Simulation summary

1. NiPdSi2 in P21/m, (011) surface, slab: large: BEEF-vdW, on RPBE's structures energy of adsorption Ead of hydrogen at the BEEF-vdW level -0.56 eV, energy of adsorption Ead of sulfur at the BEEF-vdW level -1.039 eV, BEEF-vdW adsorption energy difference (H minus S) 0.48 eV
2. Ru1 Ti2 in I4/mmm, tetragonal: DFT (r2SCAN) bulk modulus K 175 GPa
3. Bi1 Mg2 O4 in Pmna, orthorhombic: DD-RSH-CAM with spin-orbit coupling calculated excess of the smallest direct bandgap over the fundamental bandgap at the DD-RSH-CAM level 0.21 eV
4. Hf2 Mn3 Ta1 in P6_3/mmc, hexagonal: r²SCAN+rVV10 G 74 GPa, Young's modulus E 181 GPa
5. La1 Ni1 Si2 (001) surface in Cmcm, orthorhombic, spin-restricted: DFT (r2SCAN) E_vac − EF 3.73 eV
6. Rh2 Sb1 Sc1 in Fm-3m, cubic: DFT (r2SCAN) crystallographic density Dx 9.36 g/cm^3, energy above the lowest-energy combination of other phases 66 meV/atom, cohesive energy Ec 5.19 eV per atom, DOS at EF 0.92 per eV per atom
7. Cs2 F5 Sb1 (101) surface in Cmcm, orthorhombic: r²SCAN+rVV10 depth of the valence band maximum below the vacuum level in semilocal DFT 5.71 eV, electron affinity (semilocal DFT) 0.28 eV
8. InTe in P63/mmc: r²SCAN+rVV10 G 13 GPa, Young's modulus E 33 GPa